Computed values

rhombohedral As2CaGa2Ge2 (space group R-3m), temperature: 300 / Boltzmann equation in PET-MAD, on a structure that the potential relaxed and DFT didn't / mean lattice thermal conductivity at 300 K by the Boltzmann equation in a learned potential: 9.12 W/(m K) / lattice thermal conductivity in its best direction at 300 K by the Boltzmann equation in a learned potential: 9.99 W/(m K) / lattice thermal conductivity in its worst direction at 300 K by the Boltzmann equation in a learned potential: 7.37 W/(m K) / ratio of the best direction's lattice thermal conductivity to the worst's at 300 K by the Boltzmann equation in a learned potential: 1.36 / mean lattice thermal conductivity with one isotope of each element at 300 K by the Boltzmann equation in a learned potential: 9.35 W/(m K) / mean width of the phonons, as a share of their frequency, at 300 K by the Boltzmann equation in a learned potential: 0.84 %
trigonal Al3N3OZn (space group P3m1), temperature: 300, grain: 20 / Boltzmann equation in PET-MAD, on a structure that the potential relaxed and DFT didn't / mean lattice thermal conductivity at 300 K by the Boltzmann equation in a learned potential: 64.89 W/(m K) / lattice thermal conductivity in its best direction at 300 K by the Boltzmann equation in a learned potential: 81.27 W/(m K) / lattice thermal conductivity in its worst direction at 300 K by the Boltzmann equation in a learned potential: 32.14 W/(m K) / ratio of the best direction's lattice thermal conductivity to the worst's at 300 K by the Boltzmann equation in a learned potential: 2.53 / mean lattice thermal conductivity with one isotope of each element at 300 K by the Boltzmann equation in a learned potential: 67.16 W/(m K) / mean width of the phonons, as a share of their frequency, at 300 K by the Boltzmann equation in a learned potential: 0.50 %
tetragonal HfO2 (space group I41/amd), temperature: 300 / Boltzmann equation in PET-MAD, on a structure that the potential relaxed and DFT didn't / mean lattice thermal conductivity at 300 K by the Boltzmann equation in a learned potential: 13.41 W/(m K) / lattice thermal conductivity in its best direction at 300 K by the Boltzmann equation in a learned potential: 16.26 W/(m K) / lattice thermal conductivity in its worst direction at 300 K by the Boltzmann equation in a learned potential: 7.71 W/(m K) / ratio of the best direction's lattice thermal conductivity to the worst's at 300 K by the Boltzmann equation in a learned potential: 2.11 / mean lattice thermal conductivity with one isotope of each element at 300 K by the Boltzmann equation in a learned potential: 13.45 W/(m K) / mean width of the phonons, as a share of their frequency, at 300 K by the Boltzmann equation in a learned potential: 1.66 %; vs lab value: HfO2 (phase not stated): thermal conductivity 1.14 W/(m K) (298 to 698 K)
tetragonal AgAlAs4Si2 (space group I-4), temperature: 300 / Boltzmann equation in PET-MAD, on a structure that the potential relaxed and DFT didn't / mean lattice thermal conductivity at 300 K by the Boltzmann equation in a learned potential: 7.47 W/(m K) / lattice thermal conductivity in its best direction at 300 K by the Boltzmann equation in a learned potential: 8.22 W/(m K) / lattice thermal conductivity in its worst direction at 300 K by the Boltzmann equation in a learned potential: 5.98 W/(m K) / ratio of the best direction's lattice thermal conductivity to the worst's at 300 K by the Boltzmann equation in a learned potential: 1.38 / mean lattice thermal conductivity with one isotope of each element at 300 K by the Boltzmann equation in a learned potential: 7.52 W/(m K) / mean width of the phonons, as a share of their frequency, at 300 K by the Boltzmann equation in a learned potential: 0.87 %
hexagonal LiSe2Ta (space group P63/mmc), temperature: 300 / Boltzmann equation in PET-MAD, on a structure that the potential relaxed and DFT didn't / mean lattice thermal conductivity at 300 K by the Boltzmann equation in a learned potential: 3.57 W/(m K) / lattice thermal conductivity in its best direction at 300 K by the Boltzmann equation in a learned potential: 4.67 W/(m K) / lattice thermal conductivity in its worst direction at 300 K by the Boltzmann equation in a learned potential: 1.36 W/(m K) / ratio of the best direction's lattice thermal conductivity to the worst's at 300 K by the Boltzmann equation in a learned potential: 3.45 / mean lattice thermal conductivity with one isotope of each element at 300 K by the Boltzmann equation in a learned potential: 3.61 W/(m K) / mean width of the phonons, as a share of their frequency, at 300 K by the Boltzmann equation in a learned potential: 4.38 %
HgNi2O3 (space group R-3m), temperature: 300 / Boltzmann equation in PET-OMat, on a structure that the potential relaxed and DFT didn't / mean lattice thermal conductivity at 300 K by the Boltzmann equation in a learned potential: 13.16 W/(m K) / lattice thermal conductivity in its best direction at 300 K by the Boltzmann equation in a learned potential: 15.60 W/(m K) / lattice thermal conductivity in its worst direction at 300 K by the Boltzmann equation in a learned potential: 11.94 W/(m K) / ratio of the best direction's lattice thermal conductivity to the worst's at 300 K by the Boltzmann equation in a learned potential: 1.31 / mean lattice thermal conductivity with one isotope of each element at 300 K by the Boltzmann equation in a learned potential: 13.44 W/(m K) / mean width of the phonons, as a share of their frequency, at 300 K by the Boltzmann equation in a learned potential: 1.96 %
orthorhombic LiLuMg4S6 (space group Fddd), temperature: 300 / Boltzmann equation in PET-MAD, on a structure that the potential relaxed and DFT didn't / mean lattice thermal conductivity at 300 K by the Boltzmann equation in a learned potential: 3.83 W/(m K) / lattice thermal conductivity in its best direction at 300 K by the Boltzmann equation in a learned potential: 4.03 W/(m K) / lattice thermal conductivity in its worst direction at 300 K by the Boltzmann equation in a learned potential: 3.42 W/(m K) / ratio of the best direction's lattice thermal conductivity to the worst's at 300 K by the Boltzmann equation in a learned potential: 1.18 / mean lattice thermal conductivity with one isotope of each element at 300 K by the Boltzmann equation in a learned potential: 3.85 W/(m K) / mean width of the phonons, as a share of their frequency, at 300 K by the Boltzmann equation in a learned potential: 2.30 %
monoclinic Ca3HfO9Si2 (space group P21/c), temperature: 300 / Boltzmann equation in PET-MAD, on a structure that the potential relaxed and DFT didn't / mean lattice thermal conductivity at 300 K by the Boltzmann equation in a learned potential: 1.95 W/(m K) / lattice thermal conductivity in its best direction at 300 K by the Boltzmann equation in a learned potential: 2.41 W/(m K) / lattice thermal conductivity in its worst direction at 300 K by the Boltzmann equation in a learned potential: 1.61 W/(m K) / ratio of the best direction's lattice thermal conductivity to the worst's at 300 K by the Boltzmann equation in a learned potential: 1.50 / mean lattice thermal conductivity with one isotope of each element at 300 K by the Boltzmann equation in a learned potential: 1.96 W/(m K) / mean width of the phonons, as a share of their frequency, at 300 K by the Boltzmann equation in a learned potential: 2.71 %
trigonal HfLi2P2 (space group P-3m1), temperature: 300, grain: 50 / Boltzmann equation in PET-MAD, on a structure that the potential relaxed and DFT didn't (remark: without scattering by electrons) / mean lattice thermal conductivity at 300 K by the Boltzmann equation in a learned potential: 7.88 W/(m K) / lattice thermal conductivity in its best direction at 300 K by the Boltzmann equation in a learned potential: 9.07 W/(m K) / lattice thermal conductivity in its worst direction at 300 K by the Boltzmann equation in a learned potential: 5.49 W/(m K) / ratio of the best direction's lattice thermal conductivity to the worst's at 300 K by the Boltzmann equation in a learned potential: 1.65 / mean lattice thermal conductivity with one isotope of each element at 300 K by the Boltzmann equation in a learned potential: 8.01 W/(m K) / lattice thermal conductivity along a at 300 K by the Boltzmann equation in a learned potential: 9.07 W/(m K)
tetragonal As2SrTh (space group I41/amd), temperature: 300, grain: 50 / Boltzmann equation in PET-MAD, on a structure that the potential relaxed and DFT didn't / mean lattice thermal conductivity at 300 K by the Boltzmann equation in a learned potential: 6.66 W/(m K) / lattice thermal conductivity in its best direction at 300 K by the Boltzmann equation in a learned potential: 7.99 W/(m K) / lattice thermal conductivity in its worst direction at 300 K by the Boltzmann equation in a learned potential: 4.00 W/(m K) / ratio of the best direction's lattice thermal conductivity to the worst's at 300 K by the Boltzmann equation in a learned potential: 2.00 / mean lattice thermal conductivity with one isotope of each element at 300 K by the Boltzmann equation in a learned potential: 6.68 W/(m K) / mean width of the phonons, as a share of their frequency, at 300 K by the Boltzmann equation in a learned potential: 0.90 %
cubic BeTe (space group F-43m), temperature: 300 / Boltzmann equation in PET-MAD, on a structure that the potential relaxed and DFT didn't / mean lattice thermal conductivity at 300 K by the Boltzmann equation in a learned potential: 74.89 W/(m K) / lattice thermal conductivity in its best direction at 300 K by the Boltzmann equation in a learned potential: 74.89 W/(m K) / lattice thermal conductivity in its worst direction at 300 K by the Boltzmann equation in a learned potential: 74.89 W/(m K) / ratio of the best direction's lattice thermal conductivity to the worst's at 300 K by the Boltzmann equation in a learned potential: 1.00 / mean lattice thermal conductivity with one isotope of each element at 300 K by the Boltzmann equation in a learned potential: 122.83 W/(m K) / mean width of the phonons, as a share of their frequency, at 300 K by the Boltzmann equation in a learned potential: 0.31 %
ZnAl2SiAs4 (space group I-42m), temperature: 300 / Boltzmann equation in PET-MAD, on a structure that the potential relaxed and DFT didn't / mean lattice thermal conductivity at 300 K by the Boltzmann equation in a learned potential: 32.61 W/(m K) / lattice thermal conductivity in its best direction at 300 K by the Boltzmann equation in a learned potential: 32.98 W/(m K) / lattice thermal conductivity in its worst direction at 300 K by the Boltzmann equation in a learned potential: 31.88 W/(m K) / ratio of the best direction's lattice thermal conductivity to the worst's at 300 K by the Boltzmann equation in a learned potential: 1.03 / mean lattice thermal conductivity with one isotope of each element at 300 K by the Boltzmann equation in a learned potential: 34.00 W/(m K) / mean width of the phonons, as a share of their frequency, at 300 K by the Boltzmann equation in a learned potential: 0.40 %
monoclinic Ag2Cs2GaRbS4 (space group P21/c), temperature: 300 / Boltzmann equation in PET-MAD, on a structure that the potential relaxed and DFT didn't / mean lattice thermal conductivity at 300 K by the Boltzmann equation in a learned potential: 0.27 W/(m K) / lattice thermal conductivity in its best direction at 300 K by the Boltzmann equation in a learned potential: 0.31 W/(m K) / lattice thermal conductivity in its worst direction at 300 K by the Boltzmann equation in a learned potential: 0.22 W/(m K) / ratio of the best direction's lattice thermal conductivity to the worst's at 300 K by the Boltzmann equation in a learned potential: 1.39 / mean lattice thermal conductivity with one isotope of each element at 300 K by the Boltzmann equation in a learned potential: 0.27 W/(m K) / mean width of the phonons, as a share of their frequency, at 300 K by the Boltzmann equation in a learned potential: 5.27 %
ZnGa2GeN4 (space group Pmn21), temperature: 300 / Boltzmann equation in PET-MAD, on a structure that the potential relaxed and DFT didn't / mean lattice thermal conductivity at 300 K by the Boltzmann equation in a learned potential: 93.04 W/(m K) / lattice thermal conductivity in its best direction at 300 K by the Boltzmann equation in a learned potential: 96.22 W/(m K) / lattice thermal conductivity in its worst direction at 300 K by the Boltzmann equation in a learned potential: 90.75 W/(m K) / ratio of the best direction's lattice thermal conductivity to the worst's at 300 K by the Boltzmann equation in a learned potential: 1.06 / mean lattice thermal conductivity with one isotope of each element at 300 K by the Boltzmann equation in a learned potential: 101.95 W/(m K) / mean width of the phonons, as a share of their frequency, at 300 K by the Boltzmann equation in a learned potential: 0.45 %
monoclinic Ga5InN6 (space group Cm), temperature: 300 / Boltzmann equation in PET-MAD, on a structure that the potential relaxed and DFT didn't / mean lattice thermal conductivity at 300 K by the Boltzmann equation in a learned potential: 86.37 W/(m K) / lattice thermal conductivity in its best direction at 300 K by the Boltzmann equation in a learned potential: 102.12 W/(m K) / lattice thermal conductivity in its worst direction at 300 K by the Boltzmann equation in a learned potential: 63.73 W/(m K) / ratio of the best direction's lattice thermal conductivity to the worst's at 300 K by the Boltzmann equation in a learned potential: 1.60 / mean lattice thermal conductivity with one isotope of each element at 300 K by the Boltzmann equation in a learned potential: 99.32 W/(m K) / mean width of the phonons, as a share of their frequency, at 300 K by the Boltzmann equation in a learned potential: 0.23 %
rhombohedral Ag3Au3Ta2Te8 (space group R3m), temperature: 300 / Boltzmann equation in PET-MAD, on a structure that the potential relaxed and DFT didn't / mean lattice thermal conductivity at 300 K by the Boltzmann equation in a learned potential: 0.66 W/(m K) / lattice thermal conductivity in its best direction at 300 K by the Boltzmann equation in a learned potential: 0.69 W/(m K) / lattice thermal conductivity in its worst direction at 300 K by the Boltzmann equation in a learned potential: 0.65 W/(m K) / ratio of the best direction's lattice thermal conductivity to the worst's at 300 K by the Boltzmann equation in a learned potential: 1.06 / mean lattice thermal conductivity with one isotope of each element at 300 K by the Boltzmann equation in a learned potential: 0.66 W/(m K) / mean width of the phonons, as a share of their frequency, at 300 K by the Boltzmann equation in a learned potential: 4.43 %
orthorhombic CdCuO6PtTi (space group P2221), temperature: 300 / Boltzmann equation in PET-MAD, on a structure that the potential relaxed and DFT didn't / mean lattice thermal conductivity at 300 K by the Boltzmann equation in a learned potential: 5.76 W/(m K) / lattice thermal conductivity in its best direction at 300 K by the Boltzmann equation in a learned potential: 8.17 W/(m K) / lattice thermal conductivity in its worst direction at 300 K by the Boltzmann equation in a learned potential: 2.98 W/(m K) / ratio of the best direction's lattice thermal conductivity to the worst's at 300 K by the Boltzmann equation in a learned potential: 2.74 / mean lattice thermal conductivity with one isotope of each element at 300 K by the Boltzmann equation in a learned potential: 5.81 W/(m K) / mean width of the phonons, as a share of their frequency, at 300 K by the Boltzmann equation in a learned potential: 3.49 %
hexagonal B6CrMo2P12 (space group P-62m), temperature: 300 / Boltzmann equation in PET-MAD, on a structure that the potential relaxed and DFT didn't / mean lattice thermal conductivity at 300 K by the Boltzmann equation in a learned potential: 67.84 W/(m K) / lattice thermal conductivity in its best direction at 300 K by the Boltzmann equation in a learned potential: 82.22 W/(m K) / lattice thermal conductivity in its worst direction at 300 K by the Boltzmann equation in a learned potential: 39.10 W/(m K) / ratio of the best direction's lattice thermal conductivity to the worst's at 300 K by the Boltzmann equation in a learned potential: 2.10 / mean lattice thermal conductivity with one isotope of each element at 300 K by the Boltzmann equation in a learned potential: 73.49 W/(m K) / mean width of the phonons, as a share of their frequency, at 300 K by the Boltzmann equation in a learned potential: 0.21 %
trigonal Ga2N4ZnZr (space group P3m1), temperature: 300 / Boltzmann equation in PET-MAD, on a structure that the potential relaxed and DFT didn't / mean lattice thermal conductivity at 300 K by the Boltzmann equation in a learned potential: 20.70 W/(m K) / lattice thermal conductivity in its best direction at 300 K by the Boltzmann equation in a learned potential: 24.73 W/(m K) / lattice thermal conductivity in its worst direction at 300 K by the Boltzmann equation in a learned potential: 12.65 W/(m K) / ratio of the best direction's lattice thermal conductivity to the worst's at 300 K by the Boltzmann equation in a learned potential: 1.95 / mean lattice thermal conductivity with one isotope of each element at 300 K by the Boltzmann equation in a learned potential: 22.13 W/(m K) / mean width of the phonons, as a share of their frequency, at 300 K by the Boltzmann equation in a learned potential: 1.38 %
cubic BeCr2O4 (space group Fd-3m), temperature: 300 / Boltzmann equation in PET-OMat, on a structure that the potential relaxed and DFT didn't / mean lattice thermal conductivity at 300 K by the Boltzmann equation in a learned potential: 29.92 W/(m K) / lattice thermal conductivity in its best direction at 300 K by the Boltzmann equation in a learned potential: 29.92 W/(m K) / lattice thermal conductivity in its worst direction at 300 K by the Boltzmann equation in a learned potential: 29.92 W/(m K) / ratio of the best direction's lattice thermal conductivity to the worst's at 300 K by the Boltzmann equation in a learned potential: 1.00 / mean lattice thermal conductivity with one isotope of each element at 300 K by the Boltzmann equation in a learned potential: 30.39 W/(m K) / mean width of the phonons, as a share of their frequency, at 300 K by the Boltzmann equation in a learned potential: 0.54 %
tetragonal CuLi2S4V (space group P-42m), temperature: 300 / Boltzmann equation in PET-MAD, on a structure that the potential relaxed and DFT didn't / mean lattice thermal conductivity at 300 K by the Boltzmann equation in a learned potential: 5.45 W/(m K) / lattice thermal conductivity in its best direction at 300 K by the Boltzmann equation in a learned potential: 10.16 W/(m K) / lattice thermal conductivity in its worst direction at 300 K by the Boltzmann equation in a learned potential: 3.09 W/(m K) / ratio of the best direction's lattice thermal conductivity to the worst's at 300 K by the Boltzmann equation in a learned potential: 3.29 / mean lattice thermal conductivity with one isotope of each element at 300 K by the Boltzmann equation in a learned potential: 5.49 W/(m K) / mean width of the phonons, as a share of their frequency, at 300 K by the Boltzmann equation in a learned potential: 2.62 %
hexagonal ILaMgO6 (space group P6322), temperature: 300 / Boltzmann equation in PET-MAD, on a structure that the potential relaxed and DFT didn't / mean lattice thermal conductivity at 300 K by the Boltzmann equation in a learned potential: 5.83 W/(m K) / lattice thermal conductivity in its best direction at 300 K by the Boltzmann equation in a learned potential: 5.92 W/(m K) / lattice thermal conductivity in its worst direction at 300 K by the Boltzmann equation in a learned potential: 5.66 W/(m K) / ratio of the best direction's lattice thermal conductivity to the worst's at 300 K by the Boltzmann equation in a learned potential: 1.05 / mean lattice thermal conductivity with one isotope of each element at 300 K by the Boltzmann equation in a learned potential: 5.89 W/(m K) / mean width of the phonons, as a share of their frequency, at 300 K by the Boltzmann equation in a learned potential: 1.29 %
ZnAlON (space group P3m1), temperature: 300, grain: 20 / Boltzmann equation in PET-MAD, on a structure that the potential relaxed and DFT didn't / mean lattice thermal conductivity at 300 K by the Boltzmann equation in a learned potential: 43.97 W/(m K) / lattice thermal conductivity in its best direction at 300 K by the Boltzmann equation in a learned potential: 54.03 W/(m K) / lattice thermal conductivity in its worst direction at 300 K by the Boltzmann equation in a learned potential: 23.87 W/(m K) / ratio of the best direction's lattice thermal conductivity to the worst's at 300 K by the Boltzmann equation in a learned potential: 2.26 / mean lattice thermal conductivity with one isotope of each element at 300 K by the Boltzmann equation in a learned potential: 46.50 W/(m K) / mean width of the phonons, as a share of their frequency, at 300 K by the Boltzmann equation in a learned potential: 0.74 %
hexagonal Au7Ga3IrO14Rh3 (space group P63), temperature: 300, grain: 50 / Boltzmann equation in PET-MAD, on a structure that the potential relaxed and DFT didn't / mean lattice thermal conductivity at 300 K by the Boltzmann equation in a learned potential: 15.85 W/(m K) / lattice thermal conductivity in its best direction at 300 K by the Boltzmann equation in a learned potential: 18.78 W/(m K) / lattice thermal conductivity in its worst direction at 300 K by the Boltzmann equation in a learned potential: 14.39 W/(m K) / ratio of the best direction's lattice thermal conductivity to the worst's at 300 K by the Boltzmann equation in a learned potential: 1.30 / mean lattice thermal conductivity with one isotope of each element at 300 K by the Boltzmann equation in a learned potential: 16.33 W/(m K) / mean width of the phonons, as a share of their frequency, at 300 K by the Boltzmann equation in a learned potential: 1.05 %